rev-vdW-DF2 predicts that Ge1 S2 [P4₂/nmc, tetragonal] has a formation energy of -0.3 eV per atom. Experiment gives Ge1 S2 (phase not stated) a formation enthalpy of -125.4 kJ/mol, or -0.4332 eV/atom (298 K).
r²SCAN predicts that Ac1 Ru4 Sb12 [Im3̄, cubic] has a volume of 24 Å³ per atom.
r²SCAN+rVV10 gives F8 K1 Ni2 [P1̄, triclinic] a volume of 13 Å³ per atom.
r²SCAN gives CaYRu2O6 [Imm2] a calculated band gap of 0.0 eV.
rev-vdW-DF2 predicts that I1 Pm1 S1 [Pmmn, orthorhombic] has a volume of 36 Å³ per atom.
r²SCAN gives Br3 Ce1 [P6₃/m, hexagonal] a shear modulus of 15 GPa and a Young's modulus of 39 GPa.
r²SCAN gives GdBiF6 [Amm2] (remark: the magnetic order is undecided) a net magnetic moment of 0.9 μB per atom.
r²SCAN gives Cu5 Ni2 O7 [P1̄, triclinic] a calculated least direct gap of 0.71 eV.
r²SCAN gives CaMgTe2 [P-421m] a net magnetic moment of 0.0 μB per atom.
r²SCAN gives Sr2CuH6 [Fm-3m] a density of 3.95 g/cm³, an energy above competing phases of 90 meV/atom, a cohesive energy of 2.75 eV/atom and a states at Fermi level of 0.21 per eV per atom.
r²SCAN predicts that ScCm₃O₆ [P2₁/c, monoclinic] has a largest atomic moment of 6.32 μB, a magnetisation of 0.57 T and a lead of parallel spins over the best other order of -21 meV per magnetic atom.
r²SCAN predicts that Ba1 Ca1 Mg4 P4 [P3̄m1, trigonal] has a bulk modulus of 58 GPa.
r²SCAN predicts that Nd1 Zn3 [Pnma, orthorhombic] has a density of 7.34 g/cm³, an energy above competing phases of 7 meV/atom and a states at Fermi level of 0.56 per eV per atom.
r²SCAN predicts that Al2 Ni1 Os1 [P4/mmm, tetragonal] (nonmagnetic calculation) has a volume of 13 Å³ per atom.
r²SCAN predicts that Cu2 O12 S3 [R3̄, rhombohedral] has a density of 3.34 g/cm³ and a cohesive energy of 4.09 eV/atom.
PBEsol+DMFT at 600 K with a fixed double counting, paramagnetic gives Mn1 Si1 V1 [Pnma, orthorhombic] (double counting: fixed, kelvin: 600) a paramagnet's gap by DMFT of 0.0 eV, a paramagnet's largest lasting local moment along one axis by DMFT of 1.6 μB and a largest instantaneous local moment along one axis by DMFT of 2.42 μB.